Computed values

formula; space group; case; theory; remark; result
tungsten; Im-3m; substitutional Sb (W site) at the 1/2⟨111⟩ dislocation of edge character, Burgers vector b = 1/2⟨111⟩, ξ = ⟨112⟩, glide on (110), linear defect density of 1 per 7.7 Å; PBEsol; -; "dNN(Sb) in the bulk 2.78 Å; Löwdin atomic charge on Sb (bulk) 0.11 e"
one excess Sb atom in organosilicate low-k dielectric (SiCOH) with 1/4 of bridges as CH2; -; total cell charge +3, mean over cells of the lowest-energy site; r2SCAN; "this method missed its lab check; the glass is a bond-switching model"; nearest-neighbor distance of Sb 2.12 Å
extra antimony atom in fluorosilicate glass (SiOF) with F content of 7%; -; total cell charge +1, mean over cells of the lowest-energy site; r2SCAN; "this method missed its lab check; the glass is a bond-switching model"; nearest-neighbor distance of Sb 2.32 Å
an extra Sb atom in porous organosilicate glass (SiCOH) with two methyl groups to three Si; -; charge -1, mean over cells' lowest sites; r2SCAN; "this method missed its lab check; the glass is a bond-switching model"; nearest-neighbor distance of Sb 2.21 Å
silicon; Fd-3m; Sb_Si at the 30° Shockley partial, Burgers vector 1/6⟨112⟩, line along ⟨110⟩, glide plane (111), core structure: glide set, with its core atoms paired along the line, one defect per 15.4 Å of line; r2SCAN; -; "shortest bond length of Sb at the dislocation core in the +1 charge state 2.59 Å; Löwdin charge on Sb at the dislocation core in charge state +1 0.29 e; separation between the most favourable binding site and the centre of the dislocation core in charge state +1 1.9 Å; percentage excess in Voronoi volume, in the pristine core, at its preferred site in charge state +1 8.2 %"